Calculated properties

gallium monophosphide, (V_Ga + Si_Ga) complex, charge -1, spin 1/2, about C1 symmetry, nucleus: Si with 4 P at 2.22 to 2.30 Å, part of the defect, 4.54 Å from the atom with the most spin by PBEsol on HSE06 geometries → atomic spin population (Voronoi partitioning) 0.001 electrons
the first transition state in the aqueous cleavage of the Si-Si bond of SiH2(OH)-SiH3 (a cluster model of silicon) by OH⁻ with N(CH3)4⁺, 3 further explicit waters, etchant at 1 mol/L, its parts already together, associative path; at this point: Si-O forms by ωB97M-V/SMD//B3LYP-D4 → Wiberg index of the scissile Si–Si bond to the leaving group 0.95, net atomic charge of the silicon centre from intrinsic atomic orbitals 0.86 e, IAO charge on the leaving Si 0.33 e, Wiberg index for the partially formed Si-O bond 0.15
beta-trisilicon tetranitride, (Si_N + B_Si) complex, nitrogen site having 3 silicon neighbours, mean distance 1.73 Å, excess of spin-up over spin-down worth 0 μB at charge 0 and 1 μB at charge -1 by r²SCAN + one-dimensional multiphonon theory with HSE06 coupling (remark: the same atoms are lower as another defect; one charge is never the lowest (negative U); such values missed their lab check badly, and real capture can be far faster) → electron-capture cross section of the 0 charge state at room temperature, direct multiphonon process 3.6e-14 cm²
gaseous Si(SH)3, name: tris(sulfanyl)silicon by G0W0@ωB97X-D3(BJ)//ωB97X-D3(BJ) (remark: not checked against measurements) → electron binding energy of occupied level 7, numbered downward from the highest with degenerate levels taken together 12.1 eV, electron binding energy of occupied level 8, numbered downward from the highest with degenerate levels taken together 13.5 eV, electron binding energy of occupied level 9, numbered downward from the highest with degenerate levels taken together 13.9 eV, electron binding energy of occupied level 10, numbered downward from the highest with degenerate levels taken together 14.6 eV, electron binding energy of occupied level 11, numbered downward from the highest with degenerate levels taken together 16.6 eV, electron binding energy of occupied level 12, numbered downward from the highest with degenerate levels taken together 22.7 eV
bixbyite indium sesquioxide [#206], (F_i + Ga_In) complex, charge 0, spin 1/2, on the In site with 6 O at a mean 2.18 Å, about C1 symmetry, nucleus: In with 6 O at 2.13 to 2.24 Å, 4.47 Å from the atom with the most spin by HSE06 → e²Qq/h of ¹¹⁵In 138 MHz, quadrupolar asymmetry parameter ηQ 0.73, atomic spin population (Voronoi partitioning) 0.001 electrons, l = 0 projected spin population in the atom's PAW sphere -0.001 electrons, p-projected spin magnetization within the atom's PAW sphere 0.001 electrons, integrated d spin density inside the atomic PAW sphere 0.002 electrons
dissociation of adsorbed CHCCHCC into adsorbed CCCHCC and H on Al/Co-terminated CoAl(110) with 14.3 preadsorbed Al atoms per nm², 0.91 nm² surface supercell by harmonic transition-state theory on r²SCAN+rVV10//rev-vdW-DF2 (remark: the same calculation in rev-vdW-DF2 missed its lab check on clean surfaces' barriers; the surface itself rearranges; the slab's lower magnetic state isn't used) → decadic logarithm of the forward rate coefficient in s⁻¹ at 200 °C -3.8, decadic logarithm of the forward rate coefficient in s⁻¹ at 300 °C -0.7, decadic logarithm of the forward rate coefficient in s⁻¹ at 400 °C 1.5, log10(k_rev/s⁻¹) at 300 °C, per site at unit coverages 1.3
bare (111)-oriented Ir, band of the C-C stretch of CH3 bonded to C (2 modes per cell) at the reacting site before the step ZnEt* → Zn* + Et* (earlier: ZnEt2 dissociates at its bond to Et), 1.0 nm² supercell by r²SCAN+rVV10 (remark: such values missed their lab check in r2SCAN+rVV10; noisy force constants) → ω_harm (lowest mode of the band) 1003 cm⁻¹, harmonic wave number of the uppermost mode in the band 1022 cm⁻¹
O interstitial near the amorphous HfO2/amorphous InGaZn4O7 interface, host a-InGaZn4O7, depth from interface 2: 1.0 Å, bonded neighbors: 2 O at q = +2, 2 Hf and 1 Zn at q = -2 by r2SCAN (remark: one site in one model; a metastable level in HSE06; the glass itself may hold the carrier; the same calculation in HSE06 missed its lab check) → +2/+1 trap level above the valence band edge of amorphous InGaZn4O7 0.44 eV
α-cristobalite SiO2(101) with 4.9 single silanols per nm², reaction O-Sn(tBu)(NMe2)2* + NH3 → O-Sn(tBu)(NH2)(NMe2)* + HNMe2 (co-reactant's ligand exchange; following O-H* + Sn(tBu)(NMe2)3 → O-Sn(tBu)(NMe2)2* + HNMe2; the grafted Sn is bonded to one O of the surface), 1.63 nm² cell by r²SCAN+rVV10 → transition-state ν_imag (lower bound) 425 cm⁻¹
neutral Lu atom interacting with a second neutral Lu atom in vacuum, most stable electronic state found, E = 0 for the dissociated atoms by scalar-relativistic r²SCAN (remark: not checked against measurements) → interaction energy ΔE_int at 2.6 Å -1.053 eV
amorphous mixed oxide of indium, gallium and zinc in the atomic proportions 2:2:1, O atom (neighbours Ga at 1.89 Å (which has 5 O), Zn at 2.01 Å (5 O), In at 2.07 Å (6 O), In at 2.15 Å (6 O)), non-defective cell, melt-quench realization 5, spectrum broadened by 1 eV, photon energies calibrated using the experimental ZnO peak by LAK with a full core hole on r²SCAN geometries (remark: such values missed their lab check; a learned potential made the glass) → photon energy at which the O K-edge absorption cross section first reaches 0.25 Mb 532.40 eV, center of gravity of the O K-edge absorption from 528 to 548 eV 539.00 eV, O K-edge XAS peak position (1st of 3 peaks) 534.3 eV, energy of the 2nd of 3 peaks in the O K-edge XANES 539.3 eV, O K-edge absorption peak energy (3rd of 3 peaks) 542.5 eV
formation of Sn(CH2)(CH3)3 and OH from Sn(CH3)4 and a free O atom via gas-phase abstraction by transition-state theory with Eckart tunneling on ωB97M-V//ωB97X-D3(BJ) → log₁₀[k∞(100 °C)/(cm³ molec⁻¹ s⁻¹)] -13.4, log₁₀[k∞(200 °C)/(cm³ molec⁻¹ s⁻¹)] -13.0, log₁₀[k∞(300 °C)/(cm³ molec⁻¹ s⁻¹)] -12.6, log₁₀[k∞(400 °C)/(cm³ molec⁻¹ s⁻¹)] -12.4
interstitial H in amorphous In-Si-O with an In/Si atomic ratio of 14/1, number of atoms: 152, sample index: 4 by HSE06 + transition-state theory with r²SCAN prefactors (remark: a learned potential made the glass; the activation energy is too high, to judge by measurements on In-Ga-Zn oxides) → log₁₀ Dq (cm² s⁻¹), q = +1, at 100 °C -15.2, log₁₀ Dq (cm² s⁻¹), q = +1, at 200 °C -12.3, log₁₀ Dq (cm² s⁻¹), q = +1, at 300 °C -10.5, log₁₀ Dq (cm² s⁻¹), q = +1, at 400 °C -9.1
amorphous mixed oxide of indium, gallium and zinc in the atomic proportions 3:2:1, In atom (bonded to 5 O; 3.47 Å from the defect) at interstitial H (charge +1; as a hydroxyl; nearest metals Ga at 2.2 Å, Ga at 2.4 Å, Zn at 2.5 Å, In at 3.0 Å and In at 3.0 Å) by r2SCAN (remark: such values missed their lab check, which had only other elements; a learned potential made the glass; the sign means little, as η is near 1) → ¹¹⁵In NMR quadrupolar coupling parameter C_Q 190 MHz, ηQ 0.95
the aqueous equilibrium [Ta(C2O4)(OH)4]⁻ ⇌ [TaO(C2O4)(OH)3]²⁻ + H⁺, ligand, in any protonation state: oxalate by ωB97M-V/SMD//B3LYP-D4 with 12 explicit outer waters plus a DLPNO-CCSD(T) correction found without them (remark: the same calculation in ωB97M-V/SMD missed its lab check; the method's mean absolute error on like measurements is 1.9 log units) → acid dissociation exponent at 25 °C 5.9
the aqueous cleavage of the Sn-O bond of Sn(OH)3-OSn(OH)3 (a cluster model of SnO2) by HF2⁻ with NH4⁺, 3 further explicit waters, etchant at 1 mol/L, its parts already together, a path on which the metal first binds the new group by ωB97M-V/C-PCM//B3LYP-D4 (remark: this method missed its lab check; includes the metal's uptake of water; the metal may hold too few waters; forms with a further bridge, which can be much lower, were left out) → Gibbs energy change ΔG for forming the prereaction complex from the separated reactants at 25 °C -97.2 kJ/mol, free energy of TS1 (Sn–F formation with H transfer) relative to the isolated reactants at 25 °C -89.8 kJ/mol, Gibbs free energy at 25 °C of intermediate Int1 (after the metal binds a new ligand other than water, before bond cleavage) referenced to the infinitely separated reactants -141.1 kJ/mol, ΔG‡(TS2) with respect to the separated reactants for Sn–F bond formation at 25 °C -102.2 kJ/mol, relative free energy of the bond-intact second intermediate bearing a new non-aqua ligand on the metal (25 °C, sum of isolated reactants set to zero) -164.3 kJ/mol, ΔG(TS3, Sn–O cleavage) vs. separated reactants at 25 °C -115.3 kJ/mol
low-density amorphous structure of InGaZnO4 at 5.53 grams per cubic centimetre, metal with the most spin at an O vacancy holding one H (charge 0; with one electron trapped on metals) by HSE06 on r²SCAN geometries (remark: not checked against measurements; a learned potential made the glass; this method's Ga and In couplings were 30 to 70% too small in two measured radicals; the isotropic part lacks core polarization; such forms are almost never the stable ones; most sites may ionize in a larger cell; some sites aren't minima in HSE06) → isotropic ¹¹⁵In hyperfine coupling (mean over the 3 sites where it's bonded to 4 O and 1 H) 4663 MHz, isotropic ¹¹⁵In hfcc, average of the 3 sites where it's bound to 5 O 4058 MHz
β-gallia [#12], (Cl_O + Be_Ga) complex, charge +1, spin 1/2, on the Ga site with 4 O at a mean 1.84 Å and the O site with 3 Ga at a mean 1.91 Å, about C1 symmetry, nucleus: Ga with 4 O at 1.81 to 1.89 Å, 3.16 Å from the atom with the most spin by PBEsol on HSE06 geometries (remark: the isotropic part lacks core polarization) → Fermi contact term for ⁶⁹Ga -33.3 MHz, Ga-69 dipolar hyperfine constant A_dip (A∥ = A_iso + 2A_dip) 0.89 MHz
amorphous mixed oxide of indium, gallium and zinc in the atomic proportions 1:1:2, O atom (bonded to 1 In and 2 Zn; 2.63 Å from the defect) at an O vacancy (charge +2; the missing O was bonded to 1 Ga and 3 Zn; nearest metals Zn at 2.1 Å, Zn at 2.3 Å, Ga at 2.9 Å, Zn at 2.9 Å and Zn at 3.4 Å) by HSE06 on r²SCAN geometries (remark: such values missed their lab check; a learned potential made the glass) → ¹⁷O C_Q 3.80 MHz
interstitial H near the interface of amorphous Al2O3 on SnO(001), 5.3 Å into the SnO layer from interface 2, coordination 1 O (q = +1) and 2 Sn (q = -1) by TASK (remark: one site in one model; one charge is only metastable; the same calculation in HSE06 missed its lab check) → energy of the +1/0 transition level relative to the valence-band edge of SnO 0.77 eV, energy of the 0/-1 transition level relative to the valence-band edge of SnO -0.03 eV
reaction CpH* → (Cp)* + H* on Al/Cu-terminated θ-CuAl2(101) by harmonic transition-state theory on RPBE//rev-vdW-DF2 (remark: the reactant is unbound in this method, so this means little) → decadic logarithm of the forward rate coefficient in s⁻¹ at 200 °C 12.2, decadic logarithm of the forward rate coefficient in s⁻¹ at 300 °C 12.6, decadic logarithm of the forward rate coefficient in s⁻¹ at 400 °C 13.0
Zn/Ti co-substituted wurtzite AlN with cation-site fractions of 8.33% Zn and 8.33% Ti, (0001) film with εxx = εyy = -1% in the film plane, one Al40Zn4Ti4N48 SQS supercell, all dipoles reversed together via the layered hexagonal structure by LDA (remark: the same calculation in r2SCAN+rVV10 missed its lab check; real films switch at far lower fields) → ideal coercive field from the steepest point of the switching energy profile, forward 34.3 MV/cm, intrinsic Ec from the steepest slope of the path (backward) 33.5 MV/cm
amorphous mixed oxide of indium, gallium and zinc in the atomic proportions 1:3:2, O atom (bonded to 2 Ga and 1 Zn at 1.81 to 1.94 Å), undefected host, quenched structure no. 8 by LAK on r²SCAN geometries (remark: such values missed their lab check; a learned potential made the glass) → ¹⁷O C_Q 5.26 MHz
BeCu [#221], sheared along [1-11] on (110), cell otherwise free to relax by RPBE (remark: not checked against measurements) → γ_eng at τ_peak 26.2 %
bare (110)-oriented W, band of the antisymmetric C-H stretch of CH3 bonded to C (the lower in wavenumber of 2 such; 2 modes per cell) at the reacting site after the step Ru(dmbd)(CO)3 → Ru(dmbd)(CO)2* + CO* (dmbd = 2,3-dimethylbutadiene), 1.1 nm² supercell by PBEsol (remark: such values missed their lab check in r2SCAN+rVV10; the product may have lower forms) → harmonic vibrational frequency (intensity-weighted average) 2974 cm⁻¹
hydroxylated monoclinic HfO2(-111), with 2.3 terminal OH and 2.3 bridging OH per nm², band of the bend of OH bonded to two Hf (the lower in wavenumber of 2 such; 2 modes per cell) at the reacting site after the step O-H* + MoOCl4 → O-MoOCl3* + HCl, 1.3 nm² cell by PBEsol (remark: such values missed their lab check in r2SCAN+rVV10; other bonds also changed, which the equation doesn't show; the product may have lower forms; less sure, as it couples to atoms that were held) → harmonic vibrational frequency (intensity-weighted average) 845 cm⁻¹
shorted capacitor of tetragonal (P42/nmc) Hf0.5Zr0.5O2 (100) between O-ended RuO2(100) electrodes, 8 cation planes thick, ordered alloy, clamped to the polar phase's lattice, pseudocubic indices, fourfold axis in the plane along the polar phase's long axis, rutile RuO2 strained to fit the film, abrupt single-domain model by LDA on r²SCAN+rVV10 geometries (remark: not checked against measurements; an electrode reconstructed; an energy is sensitive to spin; the reference film became distorted at an interface) → E − E_polar for the same capacitor stack -9 meV per formula unit, interfacial and field component of the energy relative to the capacitor with a polar film -0.64 J/m2
Si(110):H (1 H per top Si) + 4.8 HCl/nm², recoil ejection of H from the surface, T = 0 K, cell area A = 1.25 nm², outward recoil ⊥ surface, H bound to 1 surface Si, height −0.81 Å relative to the topmost atom by PBEsol on r²SCAN geometries (remark: the same calculation in r2SCAN missed its lab check on differences between elements' cohesive energies) → energy cost of removing a neutral hydrogen atom with all atomic positions fixed 3.80 eV
amorphous Al2O3 surface at a coverage of 7.2 OH per nm², C atom (bonded to H and 2 C) of intact adsorbed 2,2,6,6-tetramethyl-3,5-heptanedione (enol), 0.45 nm⁻² coverage by r²SCAN ΔSCF on r²SCAN+rVV10 geometries (remark: not checked against measurements; one small patch, and a learned potential made the glass; the surface is metastable, as it has a lower form) → core-level C 1s binding-energy shift (relative to C bonded to H and 2 C in gaseous Hthd) 0.33 eV, initial-state part of the C 1s shift (relative to C bonded to H and 2 C in gaseous Hthd) 1.03 eV, final-state (screening) part of the C 1s shift (relative to C bonded to H and 2 C in gaseous Hthd) -0.70 eV
N_O near the SiO2/Al0.25Ga0.75N polar-face interfaces, 5.6 Å inside a-SiO2, from interface 1, the metal face (0001) of Al0.25Ga0.75N against SiO2, at a 2-fold Si-coordinated site by r2SCAN (remark: one site in one model; the same calculation in HSE06 missed its lab check) → U_eff (q = 0) 2.13 eV
vanadium metal [#229], (100) cleavage, split where the atomic layer spacing is 1.49 Å by r2SCAN → broken-bond density 67.5 per nm², longitudinal elastic constant normal to the plane 275 GPa
short-circuited CoSi2(001)/Hf0.5Zr0.5O2(001)/CoSi2(001) capacitor with a ferroelectric Pca2_1 film and Si-terminated electrodes, 8 cation planes thick, ordered alloy, fluorite-type CoSi2 strained to fit the film, abrupt single-domain model, polarization counted from cubic fluorite, with 1/2 N added for each outermost cation at its top interface, polarized away from the top interface by r²SCAN+rVV10 (remark: not checked against measurements; the electrode is strained by up to 5.1%) → zero-field OOP polarization of the mid-film geometry (ref. cubic fluorite) 58.2 μC cm⁻², electric displacement D at the film center 59.1 μC cm⁻², out-of-plane strain at the film centre with respect to bulk constrained to the same in-plane lattice -0.1 %